Simulation summary

Q: What does r2SCAN+rVV10 give for a Pbcn Mo2C(101)/P42/nmc HfO2(101) junction?
A: The shortest distance across the interface is 2.09 angstrom and the interfacial dipole energy is -0.364 eV.

Task: estimate the r2SCAN+rVV10 result for Fe(110) on Y2O3(110) (bixbyite structure).
Answer: interfacial distance 2.05 angstrom

Q: What does r2SCAN+rVV10 give for a Fm-3m NaCl(100)/P63/mmc MnTe(10-10) junction, coincidence cell 2?
A: The ideal work of separation is 0.210 J/m2, the shortest distance across the interface is 3.25 angstrom and the interfacial dipole energy is -0.0560 eV.

Q: What does r2SCAN+rVV10 with HSE06 band edges give for the Fm-3m RbCl(100)/Pmc21 ScAlN2(010) [wurtzite (10-10)] heterojunction?
A: The valence-band offset (film minus the substrate) is -3.73 eV and the conduction-band offset (film minus the substrate) is -1.65 eV.

Q: What does r2SCAN+rVV10 give for a Fm-3m LiF(100)/Cmc21 Bi2GeO5(100) junction, coincidence cell 2?
A: The ideal work of separation is 0.502 J/m2, the shortest distance across the interface is 2.02 angstrom and the interfacial dipole energy is -0.715 eV.

Q: What does r2SCAN+rVV10 give for Pm-3m LaPd3(100) on Fm-3m NaBr(100) (remark: this method failed a lab check: work of separation)?
A: The ideal work of separation is 0.779 J/m2.

Q: What does r2SCAN+rVV10 give for a Fm-3m Al(100)/C2/c BiVO4(010) junction?
A: The shortest distance across the interface is 1.79 angstrom and the interfacial dipole energy is -0.609 eV.

Task: estimate the r2SCAN+rVV10 result for a F-43m ZnS(110)/I41/amd TiO2(101) junction.
Answer: ideal work of separation 1.00 J/m2, shortest distance across the interface 1.99 angstrom and interfacial dipole energy 0.307 eV